Co3MoRuW [R3m, #160] by MGGAC -> density of electronic states g(E) within roughly 0.2 eV on either side of the Fermi level 0.807 states/eV per atom, spin polarization P close to the Fermi level -19.60 %, largest local magnetic moment (spin contribution) 1.760 Bohr magnetons
Rb2PuO2Cl4 [C2/m], +2.4% biaxial strain in the (001) plane by mBEEF -> magnetic moment per atom 0.2 μ_B/atom